Computed values

Task: estimate the r2SCAN result for a Zn atom (with a share of the trapped electrons; neighbours O at 2.02, 2.04 and 2.05 Å; nearest metal In at 2.52 Å; 3.48 Å from the defect) at interstitial H (charge -1; as a hydroxyl; nearest metals Zn at 2.6 Å, Ga at 2.7 Å, In at 2.7 Å, Zn at 2.8 Å and Ga at 2.8 Å) in a-InGaZnO4 (remark: a learned potential made the glass; metals trap two of the electrons, and in HSE06 such forms are almost never as stable as charge +1).
Answer: additional s electron count in the atom's sphere compared with its defect-free value 0.07

Q: What does transition-state theory on optB88-vdW//r2SCAN+rVV10 give for the reaction Ta(NtBu)(NMe2)3 → Ta(NtBu)(NMe2)2* + NMe2* (Ta(NtBu)(NMe2)3 = (tert-butylimido)tris(dimethylamido)tantalum) at a full inhibitor layer of aniline (bound by aniline → C6H6N* + ½ H2; 2.0 per nm²) on W(110) (clean surface) (1.48 nm² periodic slab, gas held at 10 Pa) (remark: not checked against measurements; the product can fall back, so it assumes a further step that takes 1 s; with estimated vibrations)?
A: The log10 of the net rate per site in s⁻¹ at 150 °C, ignoring competing reactions is -3.3, the log10 of the net rate per site in s⁻¹ at 250 °C, ignoring competing reactions is -6.3 and the log10 of the net rate per site in s⁻¹ at 350 °C, ignoring competing reactions is -8.3.

Q: What does DD-PBE0 give for Cl on O's site in amorphous In-Ga-Zn oxide (In:Ga:Zn = 2:1:1) (Fermi level at the conduction band minimum, against ½Cl2 and ½O2) (remark: a learned potential made the glass; not checked against measurements; some of its traps are shallow in r2SCAN, and may ionise in a larger cell)?
A: The formation energy standard deviation among defect sites, charge -1 is 0.61 eV.

Task: estimate the r2SCAN result for F substituting for O in cubic Sc2O3 (charge -1, atom: Sc with 5 O at 2.04 to 2.26 Å and 1 F at 2.60 Å, 2.6 Å from the defect).
Answer: QTAIM atomic charge of Sc in the ground state 1.54 e and change in Sc Bader charge relative to the perfect crystal -0.53 e

Q: What does optB88-vdW//rev-vdW-DF2 give for the dissociation of Al(iPr-AMD)(CH3)* into Al(CH3)* and iPr-AMD* on the Al/Ni-terminated NiAl(110) surface (iPr-amd: N,N'-diisopropylacetamidinate) (remark: the same calculation in rev-vdW-DF2 missed its lab check; DFT didn't follow the whole path)?
A: The activation energy (Ea) relative to the adsorbed reactant state is 0.85 eV.

Task: estimate the HSE06-D3(BJ)//r2SCAN+rVV10 result for the reaction O-H* + VOCl3 → O-VOCl2* + HCl (first ligand exchange) on low-cristobalite SiO2(101) with 4.9 single silanol groups per square nanometre (1.63 nm² slab cell) (remark: r2SCAN+rVV10 missed its lab check on barriers).
Answer: surface reaction barrier from the adsorbed reactant, E_act 0.53 eV, transition-state energy relative to the separated reactants -0.03 eV, Eb,rev referenced to the adsorbed products 0.63 eV and energetic span of the reaction path, desorption included (largest rise from any state to a later one) 0.53 eV

Task: estimate the harmonic transition-state theory on optB88-vdW//rev-vdW-DF2 result for the reaction Ni(NO)* → Ni* + NO* on Si-terminated NiSi2(111) (remark: the same calculation in rev-vdW-DF2 missed its lab check on barriers; the surface itself rearranges; a lower minimum than the products' lies just after the saddle).
Answer: log10 of the reverse rate constant in s⁻¹ at 300 °C, per site at unit coverages 6.9

Task: estimate the transition-state theory on optB88-vdW//r2SCAN+rVV10 result for isopropoxodimethylaluminium adsorbed on a full inhibitor layer of acetylacetone (enol) (bound by Hacac → C5H7O2* + ½ H2; 2.5 per nm²), less one molecule per cell, on Ru(0001) (clean surface) (1.57 nm² periodic slab, gas held at 10 Pa) (remark: not checked against measurements; with estimated vibrations).
Answer: log10 of the equilibrium site occupancy (fraction of sites) by the intact molecule at 250 °C, neglecting reactions -0.1

Task: estimate the RPBE//rev-vdW-DF2 result for the elementary step Mo(NH3)F4* → MoF4* + NH3* on the Mo/N termination of β-Mo2N(001) (remark: this method puts whole depositions too far uphill; the program warned about an electronic state).
Answer: ΔEr (each adsorbed species calculated separately) 0.08 eV

Task: estimate the rev-vdW-DF2 result for an adlayer of tmeda on Co/Si-terminated CoSi(100) (1.56 nm² cell, tmeda: tetramethylethylenediamine) (remark: not checked against measurements; lies above a mixture of thinner and denser layers in rev-vdW-DF2).
Answer: average adsorption energy per adsorbate at a coverage of 1.9 nm⁻² (negative if bound) -1.47 eV

Q: What does RPBE on r2SCAN+rVV10 geometries give for a shorted capacitor of wurtzite GaN (0001) between Ru(0001) electrodes (8 cation planes thick, hcp Ru strained to fit the film, abrupt single-domain model) (remark: the same calculation in HSE06 missed its lab check; in GaN, electron barriers came out too high and hole barriers too low)?
A: The n-type Schottky barrier with polarisation pointing away from the interface is 0.78 eV, the EC − EF at the interface that the polarisation points towards is 1.31 eV, the φBp at the interface where P points from the electrode into the film is 1.22 eV and the hole Schottky barrier height with polarization pointing toward the interface is 0.68 eV.

Task: estimate the PBEsol result for Co at the coincidence interface of Rh(111) with N-terminated TiN(111) (one solute atom per 1.00 nm², matched at 16:13 surface cells, rotated by 13.9°, TiN strained by -0.4% and -0.4%) (remark: the same calculation in r2SCAN missed its lab check; an idealized interface, with no sites tried inside the TiN).
Answer: Rice-Wang strengthening energy per solute atom (positive = strengthening, negative = embrittling), solute remaining on the TiN surface -0.53 eV

Q: What does HSE06 on r2SCAN geometries give for Si-site Ga impurity at the basal 90° Shockley partial dislocation with C core in SiC (space group P6_3mc, #186) (4H polytype, Burgers vector 1/3⟨1-100⟩, line along ⟨11-20⟩, glide plane (0001), core structure: glide set, with the double-period reconstruction, one defect per 12.3 Å of line) (remark: not checked against measurements)?
A: The ground-state charge of the core-segregated defect with EF at the middle of the band gap is -1 e, the most stable charge state in the bulk with the Fermi level at mid-gap is -1 e, the charge transition level ε(0/-1) at the dislocation core, relative to the bulk VBM is 0.62 eV and the ε(0/-1) − E_VBM in the bulk is 0.17 eV.

Task: estimate the r2SCAN result for a Ga atom (neighbours O at 1.84, 1.84 and 1.89 Å; H at 1.66 Å; nearest metal Ga at 3.12 Å; 1.66 Å from the defect) at an O vacancy holding one H (charge -1; as H on metal; the missing O was bonded to 1 In and 2 Ga; nearest metals Ga at 1.9 Å, Ga at 2.1 Å, In at 2.2 Å, In at 3.5 Å and Ga at 3.7 Å) in amorphous In-Ga oxide (In:Ga = 1:1) (remark: not checked against measurements; a learned potential made the glass; metals trap two of the electrons, and in HSE06 such forms are almost never as stable as charge +1; without the cell's charged background, about 0.2 eV higher per unit of positive charge; with the core hole its sign may differ).
Answer: initial-state Ga 1s core-level binding energy shift relative to the Ga average in the defect-free film 0.33 eV and defect-induced initial-state shift in the Ga 1s binding energy of the same atom 0.30 eV

Task: estimate the r2SCAN+rVV10 result for a free-standing (100) film of 8 cation layers cut from tetragonal (P42/nmc) ZrO2 (indexed on a 3.6 × 3.6 × 5.2 Å cell, with 3 NH3 taken up on each face per 37 Å² cell) (remark: not checked against measurements).
Answer: avg. M–NH2 bond length (surface NH2, bound to 1 cation) 2.17 Å, average q_Bader of surface NH2 bound to 1 cation -0.66 e, ⟨q_Bader⟩ of surface NH3 not bound to cations -0.01 e, avg. M–NH3 bond length (surface NH3, bound to 1 cation) 2.35 Å, average q_Bader of surface NH3 bound to 1 cation 0.04 e and average metal–oxygen bond distance for surface O bonded to 3 cations 2.12 Å

Q: What does rev-vdW-DF2 give for cyclo[C(CCO)CCHCHCH]* → cyclo[C(C)CCHCHCH]* + CO* on the Rh(211) surface (remark: this method missed its lab check)?
A: The activation energy (Ea) relative to the adsorbed reactant state is 0.37 eV.